{"formula": "ZnSn2CaO4", "sg": "I4mm", "xc": "HSE06@PBE", "calculated smallest direct gap [eV]": 2.453}